- 4H-SiC (space group P63mc): MEAM (force field) energy difference ΔE with respect to the R3m phase 1.35 meV/atom